Calculated properties

compound & space group & system & functional & remark & conduction band minimum below the vacuum level [eV] & measured \\
\hline
In2GeSe4(1 1 0) slab & C2/m, monoclinic & top layer a half layer of Ge, then Se, from the bulk band edges & HSE & - & 4.57 & - \\
Ba2ZnSbP & P21/m & (100) surface, ending in P over Ba, from the bulk band edges & r²SCAN+rVV10 & - & 2.42 & - \\
CoKCs2F6(1 1 0) slab & Immm, orthorhombic & top layer F, then 2 Cs, from the bulk band edges & r²SCAN+U & - & 3.86 & - \\
Dy2Be2GeO7 & P-421m & (101) surface, ending in Dy over O, from the bulk band edges & HSE & 4f levels left out & 1.18 & - \\
Ag2B2SeS3 & C2 & (001) surface, ending in Ag over Se, from the bulk band edges & r²SCAN & - & 2.84 & - \\
VSnMnF6(10-12) slab & P-31c, trigonal & top layer 2 F, then 2 F and MnV, from the bulk band edges & r²SCAN+U & - & 2.36 & - \\
Li2Ag4P6O18·2H2O(1 0 1) slab & P-1, triclinic & top layer H, then a half layer of O, Li, AgH, O and O, from the bulk band edges & HSE & - & 2.11 & - \\
TiBi2O5(1 0 1) slab & Pnma, orthorhombic & top layer O, then Ti and 2 O, from the bulk band edges & r²SCAN & - & 2.79 & - \\
Cu2Al2TeS3 & C2 & (11-1) surface, ending in CuAlTeS over Al, from the bulk band edges & HSE & - & 3.68 & - \\
hexagonal BN(0001) slab & - & top layer BN, then BN, from the bulk band edges & r²SCAN+rVV10 & - & 1.35 & BN (cubic, F-43m): electron affinity -0.3 eV \\
MoO3 & Pna21 & (110) surface, ending in 2 O over Mo2O3, from the bulk band edges & HSE & - & 5.72 & MoO3 (Pnma): electron affinity 6.4 eV \\
CdCuAgGeSe4(1 0 1) slab & I-4, tetragonal & top layer a half layer of Cd, then Se, from the bulk band edges & HSE & - & 4.73 & - \\
Ni2MgO3(1 0 1) slab & Immm, orthorhombic & top layer NiO, then MgO, from the bulk band edges & r²SCAN+U & - & 1.86 & - \\
ordered In0.75Ga0.25P(1 1 0) slab & P-43m, cubic & top layer P, then 2 In, from the bulk band edges & r²SCAN & - & 4.11 & - \\
antifluorite Sr2Si(1 1 1) slab & - & top layer Sr, then Si, from the bulk band edges & r²SCAN & - & 1.87 & - \\
RuBaO4F(0 1 0) slab & P-1, triclinic & top layer O, then O, from the bulk band edges & r²SCAN & - & 5.82 & - \\
Nb2ZnBa3O9(01-12) slab & P-3m1, trigonal & top layer a half layer of O, then BaNbO, from the bulk band edges & r²SCAN & - & 2.42 & - \\
stannite CdCu2SiTe4(1 0 1) slab & I-42m, tetragonal & top layer a half layer of Cd, then Te, from the bulk band edges & r²SCAN+rVV10 & - & 4.03 & - \\
Sr3Ge2As4(0 1 0) slab & P21/c, monoclinic & top layer Sr2As, then As, from the bulk band edges & HSE & - & 2.92 & - \\
Na2TeO3 & P21/c & (100) surface, ending in O over Na2TeO, from the bulk band edges & r²SCAN & - & 1.16 & - \\
VMg2O4(1 1 0) slab & I41/amd, tetragonal & top layer a half layer of Mg2O4, then V, from the bulk band edges & HSE & - & 3.46 & - \\
NbLi7O6(0001) slab & R3, rhombohedral & top layer 3 Li, then 3 O and Nb, from the bulk band edges & HSE & - & -0.06 & - \\
α-Tb2Si2O7(0 0 1) slab & - & top layer O, then 2 O, from the bulk band edges & r²SCAN & 4f levels left out & 1.20 & - \\
HfMgN2(1 0 0) slab & I41/amd, tetragonal & top layer HfMgN2, then HfMgN2, from the bulk band edges & r²SCAN & - & 3.05 & - \\